compound, space group, case, theory, remark, formation enthalpy [eV]
FeRh4Co, Pmmm, "neutral Fe on the Rh site (FeRh) (next to 4 Fe and 8 Rh), 48-atom simulation cell, with respect to the elemental phases", r2SCAN, -, 0.1
Zr4InC2Se, P-6m2, "neutral In on the Se site (InSe), 32-atom simulation cell, with respect to the elemental phases", HSE06, doubtful: it includes the strain energy of another functional's geometry, 4.1
In2Ga2P3As, Pm, "neutral In on the Ga site (InGa) (site 2 of 4), 32-atom simulation cell, with respect to the elemental phases", HSE06, -, 0.3
YRu2Zn2C, P4/mmm, "neutral Zn self-interstitial (Zn_i), 24-atom simulation cell, with respect to the elemental phases", HSE06, doubtful: it includes the strain energy of another functional's geometry, 2.7